According to an optimally tuned hybrid (PBE-based), Sr4Al6O12Te in I-43m has a tuned short-range exact-exchange admixture of 40.6 % and a ⟨r²⟩ − ⟨r⟩² of the Wannier function used for tuning of 3.11 Å².

At the an optimally tuned hybrid (PBE-based) level, alpha-cesium fluorosulfinate shows a tuned short-range exact-exchange admixture of 48.2 % and a ⟨r²⟩ − ⟨r⟩² of the Wannier function used for tuning of 3.10 Å².